With HSE06, we obtain for ZnBeTe2 (I-42d) a calculated least direct gap of 2.85 eV, a calculated band gap with spin-orbit coupling of 2.46 eV, a density of 5.38 g/cm³ and an energy above competing phases of 11 meV/atom.
Calculations on Bi2INdO4 (P4/mmm, no. 123) with HSE06 (remark: 4f levels left out) yield a calculated band gap of 2.04 eV.